formula	symmetry	theory	magnitude of d33 along [001] [pC/N]
Ac2TiGe2O9	No. 23	r2SCAN, for one domain at 0 K	0.0